First-principles data

Task: estimate the LDA result for hexagonal BaRh3Sn2 [P6/mmm] (-3% biaxial strain in (11-20), no Poisson relaxation).
Answer: density of states within about 0.2 eV of the Fermi energy 0.314 states/eV per atom

Task: estimate the rev-vdW-DF2 result for VSn4S4Se6 [P3m1].
Answer: cell volume per atom 23.8 Å3/atom

Q: What does HSEsol give for Mn2Zr2CSi2 [I4/mmm]?
A: The calculated E_gap is 0.00 eV.

Task: estimate the rev-vdW-DF2 result for orthorhombic antimony selenide iodide [Pnma] (biaxial ε_∥ = +2.25%, (001) plane).
Answer: E_strained − E_unstrained 3.428 meV/atom and mean in-plane stress σ_∥ (positive = tensile) 0.757 GPa